First-principles data

| compound | space group | system | measured | method | remark | result |
|---|---|---|---|---|---|---|
| rankinite (tricalcium disilicate) | - | - | - | HSE06 | - | calculated band gap 6.2 eV |
| tetragonal Ni<sub>2</sub>Sc<sub>3</sub> | No. 127 | - | - | r²SCAN | - | calculated band gap 0.0 eV |
| AgIn3As2Se2 | P-4m2 | temperature: 300 | - | r²SCAN | without scattering by electrons | lattice thermal conductivity in its best direction at 300 K by the Boltzmann equation in r2SCAN 2.59 W/(m K); mean lattice thermal conductivity with one isotope of each element at 300 K by the Boltzmann equation in r2SCAN 2.13 W/(m K); lattice thermal conductivity along a at 300 K by the Boltzmann equation in r2SCAN 2.59 W/(m K); lattice thermal conductivity along b at 300 K by the Boltzmann equation in r2SCAN 2.59 W/(m K); lattice thermal conductivity along c at 300 K by the Boltzmann equation in r2SCAN 1.20 W/(m K) |
| tetragonal InCu<sub>2</sub>O<sub>4</sub> | No. 88 | - | - | harmonic phonons (r2SCAN, with PBEsol+U's Born charges) | - | lowest optical phonon at Γ (negative if imaginary) by r2SCAN 121 cm⁻¹; highest phonon at Γ without the LO shift by r2SCAN 671 cm⁻¹; lowest phonon among the waves that double the cell (negative if imaginary) by r2SCAN 72 cm⁻¹; most imaginary phonon (negative, or 0 if there is none) by r2SCAN 0 cm⁻¹; top of the phonon spectrum by r2SCAN 673 cm⁻¹; mean phonon frequency by r2SCAN 352 cm⁻¹ |
| MgHgO2 | R-3m | - | - | HSE06 with spin-orbit coupling where it matters, at 300 K | - | density-of-states mass of the electrons in HSE06 1.92 mₑ |
| tetragonal Mo<sub>8</sub>W(301) surface | No. 139 | - | - | r²SCAN | - | work function 4.5 eV |
| hexagonal In<sub>2</sub>Pt<sub>3</sub> | No. 194 | - | - | r²SCAN | - | magnetic moment 0.0 μB per atom |
| orthorhombic AlNa<sub>3</sub>As<sub>2</sub> | No. 72 | - | density 2.8 g/cm³ (orthorhombic, calculated from lattice parameters, X-ray) | r²SCAN | - | density 2.82 g/cm³; energy above competing phases -42 meV/atom; cohesive energy 2.76 eV/atom |
| trigonal ordered Mg<sub>0.8</sub>Cd<sub>0.2</sub>S | No. 156 | - | - | HSE06 | - | calculated least direct gap 3.25 eV |
| tetragonal NiZr<sub>4</sub>P | No. 125 | - | - | r²SCAN | - | magnetic moment 0.0 μB per atom |
| triclinic MnGa<sub>3</sub>N<sub>20</sub>O<sub>56</sub>(1-10) surface | No. 1 | - | - | r2SCAN+rVV10 | perhaps lowered by a distortion | surface energy 0.3 J/m² |
| Co2VGa | Fm-3m | - | - | r²SCAN | - | root-mean-square Fermi velocity 3.59 10⁵ m/s; plasma frequency along a 2.81 eV; plasma frequency along b 2.81 eV; plasma frequency along c 2.81 eV |
| trigonal GeAs<sub>4</sub>Te<sub>7</sub> | No. 164 | - | - | HSE06 | - | calculated least direct gap 0.50 eV; calculated band gap with spin-orbit coupling 0.10 eV |
| rhombohedral Ir<sub>5</sub>Ru<sub>2</sub>(0001) surface | No. 166 | - | - | r²SCAN | - | adsorption energy of O by r2SCAN 0.61 eV; adsorption energy of CO by r2SCAN -2.17 eV; adsorption energy of O less that of CO by r2SCAN 2.784 eV |
| K2MgZnF6 | P4/mmm | (001) surface | - | r2SCAN+rVV10 | from the mean of two faces 1.3 eV apart | semilocal electron affinity 0.60 eV; semilocal ionisation energy 6.53 eV |
| B2 PdAl | Pm-3m | (111) surface | - | r²SCAN | - | work function 4.5 eV |
| trigonal Cd<sub>2</sub>CaAs<sub>2</sub>(10-11) surface | No. 164 | - | - | r²SCAN | - | surface energy 0.5 J/m² |
| orthorhombic ordered In<sub>0.5</sub>GaAl<sub>0.5</sub>O<sub>3</sub> | No. 33 | - | - | HSE06 | - | calculated least direct gap 4.23 eV; calculated band gap with spin-orbit coupling 4.23 eV |
| tetragonal Sc<sub>5</sub>AsSe<sub>4</sub> | No. 87 | - | - | r2SCAN+rVV10 | - | calculated band gap 0.0 eV |
| rhombohedral ordered Ta<sub>0.2</sub>Nb<sub>0.8</sub>C | No. 166 | - | - | r²SCAN | - | density 9.08 g/cm³; energy above competing phases 14 meV/atom; cohesive energy 7.82 eV/atom; states at Fermi level 0.34 per eV per atom |
| orthorhombic CoTiSi | No. 62 | - | - | r²SCAN | - | volume 13 Å³ per atom |
| tetragonal RuMn<sub>2</sub>Ge | No. 119 | - | - | r²SCAN | - | magnetic moment 0.0 μB per atom |
| tetragonal AgCu<sub>3</sub> | No. 129 | no spin | - | r²SCAN | - | volume 13 Å³ per atom |
| BiSb3Te6 | R-3m | - | - | r2SCAN+rVV10 | - | exfoliation energy 20.0 meV/Å² |